Calculated properties

Crystal, Symmetry, Case, Method, Surface energy per unit area [J m-2]
Cu8Au2Si, C2/m, (112)-oriented surface, r2SCAN, 1.27
In3Al8Sb12As, P1, (101)-oriented surface, r2SCAN, 0.46